compound  space group  system  functional  remark  result
ordered Rb0.5K0.5SrI3  R3  neutral Sr vacancy (site 2 of 2), cell size N_atoms = 30  DFT-PBEsol  -  mean outward relaxation of the nearest neighbours around the defect -0.087 angstrom; maximum host-atom displacement Δr_max 1.299 angstrom
ordered PbS0.875Se0.125  Cmmm  neutral Pb on the S site (site 1 of 3), cell size N_atoms = 32  DFT-PBEsol  -  mean outward relaxation of the nearest neighbours around the defect 0.116 angstrom; maximum host-atom displacement Δr_max 0.141 angstrom
La12Y3In  P4/mmm  neutral La vacancy (site 3 of 5), 32-atom cell  DFT-r2SCAN  -  mean outward relaxation of the nearest neighbours around the defect -0.068 angstrom
Si6C5Ge  P-4m2  neutral C-on-Si antisite (site 1 of 3), 48-atom cell  DFT-r2SCAN  doubtful: the cells may differ in a second way, such as a distortion that only some of them made, so their differences needn't come from the stated change  mean outward relaxation of the nearest neighbours around the defect -0.092 angstrom; maximum host-atom displacement Δr_max 0.496 angstrom
AgBO2  C2/m  neutral O vacancy (site 1 of 2), cell size N_atoms = 32  DFT-r2SCAN  -  mean outward relaxation of the nearest neighbours around the defect 0.024 angstrom; maximum host-atom displacement Δr_max 1.025 angstrom
ordered Mg0.5Zn0.5S  I-42d  neutral Mg on the Zn site, cell size N_atoms = 32  DFT-r2SCAN  -  mean outward relaxation of the nearest neighbours around the defect 0.078 angstrom; maximum host-atom displacement Δr_max 0.079 angstrom
Ga4NAs3  Amm2  neutral Ga vacancy (next to 2 N), cell size N_atoms = 32  DFT-r2SCAN  -  mean outward relaxation of the nearest neighbours around the defect 0.595 angstrom; maximum host-atom displacement Δr_max 0.599 angstrom
In5GaSe4S2  P3m1  neutral In vacancy (site 3 of 5), cell size N_atoms = 36  r²SCAN+D3(BJ)  -  mean outward relaxation of the nearest neighbours around the defect -0.779 angstrom; maximum host-atom displacement Δr_max 1.365 angstrom
Ti4Co7Ge6  Im-3m  neutral Co vacancy (4-fold site), cell size N_atoms = 34  DFT-r2SCAN  -  mean outward relaxation of the nearest neighbours around the defect -0.100 angstrom; maximum host-atom displacement Δr_max 0.101 angstrom
Ta2W3Mo2  C2/m  neutral W vacancy (8-fold site), cell size N_atoms = 28  DFT-r2SCAN  -  mean outward relaxation of the nearest neighbours around the defect -0.047 angstrom; maximum host-atom displacement Δr_max 0.099 angstrom
ordered In0.375Ga0.5Al0.125P  Pm  neutral Ga on the In site (site 1 of 3), cell size N_atoms = 32  DFT-r2SCAN  -  mean outward relaxation of the nearest neighbours around the defect -0.132 angstrom; maximum host-atom displacement Δr_max 0.138 angstrom
Ag12In3Sn  Fmmm  neutral Ag on the In site (site 1 of 2), cell size N_atoms = 32  DFT-r2SCAN  -  mean outward relaxation of the nearest neighbours around the defect -0.018 angstrom; maximum host-atom displacement Δr_max 0.055 angstrom
Mg3RhAg2  P-3m1  neutral Rh vacancy, cell size N_atoms = 48  DFT-r2SCAN  -  mean outward relaxation of the nearest neighbours around the defect 0.029 angstrom; maximum host-atom displacement Δr_max 0.051 angstrom
Cd5ZnS3Se3  P3m1  neutral Cd vacancy (site 1 of 5), 36-atom cell  DFT-r2SCAN  -  mean outward relaxation of the nearest neighbours around the defect -0.108 angstrom; maximum host-atom displacement Δr_max 0.284 angstrom
LaZn5Ga7  C2  neutral Zn vacancy (next to 6 Ga and 4 Zn), 26-atom cell  DFT-r2SCAN  -  mean outward relaxation of the nearest neighbours around the defect -0.119 angstrom; maximum host-atom displacement Δr_max 0.316 angstrom
Cd3Zn3S4Se2  P1  neutral Se on the S site (site 1 of 2), cell size N_atoms = 36  DFT-r2SCAN  -  mean outward relaxation of the nearest neighbours around the defect 0.089 angstrom; maximum host-atom displacement Δr_max 0.098 angstrom
ordered Y4Ge2.5Sn0.5  I-4  neutral Sn on the Ge site (site 1 of 2), cell size N_atoms = 28  DFT-r2SCAN  -  mean outward relaxation of the nearest neighbours around the defect 0.061 angstrom; maximum host-atom displacement Δr_max 0.098 angstrom
La2Pt4Ga3Si  P-4m2  neutral Pt-on-Ga antisite (5-fold site), 30-atom cell  DFT-r2SCAN  -  mean outward relaxation of the nearest neighbours around the defect 0.089 angstrom; maximum host-atom displacement Δr_max 0.333 angstrom
ordered CdS0.5Se0.5  R3m  neutral Cd vacancy (site 4 of 8), cell size N_atoms = 48  DFT-r2SCAN  -  mean outward relaxation of the nearest neighbours around the defect -0.196 angstrom; maximum host-atom displacement Δr_max 0.222 angstrom
Ca3Mg7In4  P-1  neutral Ca on the Mg site (next to 2 Ca, 3 In and 5 Mg), cell size N_atoms = 28  DFT-r2SCAN  -  mean outward relaxation of the nearest neighbours around the defect 0.113 angstrom; maximum host-atom displacement Δr_max 0.220 angstrom
Ta2Mn3Ge  R-3m  neutral Ge vacancy, 24-atom cell  DFT-r2SCAN  -  mean outward relaxation of the nearest neighbours around the defect -0.138 angstrom; maximum host-atom displacement Δr_max 0.165 angstrom
ZrCuGaGe  P4/nmm  neutral Ge vacancy, cell size N_atoms = 32  DFT-r2SCAN  -  mean outward relaxation of the nearest neighbours around the defect -0.046 angstrom; maximum host-atom displacement Δr_max 0.096 angstrom
Cr2RhN  P-6m2  neutral N on the Cr site, cell size N_atoms = 36  DFT-r2SCAN  -  mean outward relaxation of the nearest neighbours around the defect 0.053 angstrom; maximum host-atom displacement Δr_max 0.244 angstrom
Pt4Pd4Bi  I4/mmm  neutral Bi on the Pd site, cell size N_atoms = 27  DFT-r2SCAN  -  mean outward relaxation of the nearest neighbours around the defect 0.035 angstrom; maximum host-atom displacement Δr_max 0.168 angstrom
Mg3In2SnO8  Cm  neutral Mg on the In site (site 1 of 2), cell size N_atoms = 28  DFT-r2SCAN  -  mean outward relaxation of the nearest neighbours around the defect -0.008 angstrom; maximum host-atom displacement Δr_max 0.076 angstrom
KAgCdS2  P2/c  neutral Ag on the Cd site, cell size N_atoms = 30  DFT-r2SCAN  -  mean outward relaxation of the nearest neighbours around the defect -0.035 angstrom; maximum host-atom displacement Δr_max 0.228 angstrom
CaLaN4  C2  neutral N vacancy (site 1 of 2), 24-atom cell  DFT-r2SCAN  -  mean outward relaxation of the nearest neighbours around the defect -0.508 angstrom; maximum host-atom displacement Δr_max 0.522 angstrom
LiAcSbH  P3m1  neutral H vacancy, cell size N_atoms = 32  DFT-r2SCAN  -  mean outward relaxation of the nearest neighbours around the defect 0.340 angstrom; maximum host-atom displacement Δr_max 0.340 angstrom
Sr2CaPt6PdB2  P-1  neutral Sr vacancy, cell size N_atoms = 36  DFT-r2SCAN  -  mean outward relaxation of the nearest neighbours around the defect -0.058 angstrom; maximum host-atom displacement Δr_max 0.499 angstrom
Fe2Ge3  P-4c2  neutral Fe vacancy (site 2 of 3), cell size N_atoms = 40  DFT-r2SCAN  -  mean outward relaxation of the nearest neighbours around the defect -0.020 angstrom; maximum host-atom displacement Δr_max 0.178 angstrom
ordered CaSe0.5Te0.5  P4/mmm  neutral Se on the Te site, cell size N_atoms = 32  DFT-r2SCAN  -  mean outward relaxation of the nearest neighbours around the defect -0.088 angstrom; maximum host-atom displacement Δr_max 0.090 angstrom
AuCuInSn3  P3m1  neutral In vacancy (next to 1 Au, 1 Cu and 6 Sn), cell size N_atoms = 36  DFT-r2SCAN  -  mean outward relaxation of the nearest neighbours around the defect -0.095 angstrom; maximum host-atom displacement Δr_max 0.142 angstrom